{"formula": "YbNi4Au", "sg": "F-43m", "xc": "HSE06", "calculated band-gap energy [eV]": 0.0}
{"formula": "BaSr2In4O9", "sg": "R32", "xc": "r²SCAN", "calculated band-gap energy [eV]": 2.2}